First-principles data

La3MgFe8 (space group R3m) by r²SCAN => states at the Fermi level per eV per atom of its element (La 5d) 0.48, states at the Fermi level per eV per atom of its element (La 4f) 0.078, states at the Fermi level per eV per atom of its element (Fe 3d) 0.71
V4CrGa (space group C2/m) by r²SCAN => states at the Fermi level per eV per atom of its element (V 3d) 0.73, states at the Fermi level per eV per atom of its element (Cr 3d) 0.77, states at the Fermi level per eV per atom of its element (Ga 4s) 0.014, states at the Fermi level per eV per atom of its element (Ga 4p) 0.15
AuSbSe (space group Cm) by r2SCAN+rVV10 => states at the Fermi level per eV per atom of its element (Au 5d) 0.058, states at the Fermi level per eV per atom of its element (Sb 5s) 0.026, states at the Fermi level per eV per atom of its element (Sb 5p) 0.34, states at the Fermi level per eV per atom of its element (Se 4p) 0.16
NiTiS2 (space group Pnma) by r²SCAN => states at the Fermi level per eV per atom of its element (Ni 3d) 0.032, states at the Fermi level per eV per atom of its element (Ti 3d) 0.091, states at the Fermi level per eV per atom of its element (S 3p) 0.009
Ga7Sn6 (space group R-3m) by r²SCAN => states at the Fermi level per eV per atom of its element (Ga 4s) 0.11, states at the Fermi level per eV per atom of its element (Ga 4p) 0.22, states at the Fermi level per eV per atom of its element (Sn 5s) 0.075, states at the Fermi level per eV per atom of its element (Sn 5p) 0.36
YHfPd2 (space group P4/mmm) by r²SCAN => states at the Fermi level per eV per atom of its element (Y 4d) 1.17, states at the Fermi level per eV per atom of its element (Hf 5d) 0.96, states at the Fermi level per eV per atom of its element (Pd 4d) 0.22
Y5Rh2Zn (space group I4/mcm) by r²SCAN => states at the Fermi level per eV per atom of its element (Y 4d) 0.78, states at the Fermi level per eV per atom of its element (Rh 4d) 0.26, states at the Fermi level per eV per atom of its element (Zn 3d) 0.010
Pd6Cu5Bi (space group Cmmm) by r²SCAN => states at the Fermi level per eV per atom of its element (Pd 4d) 0.22, states at the Fermi level per eV per atom of its element (Cu 3d) 0.15, states at the Fermi level per eV per atom of its element (Bi 6s) 0.082, states at the Fermi level per eV per atom of its element (Bi 6p) 0.48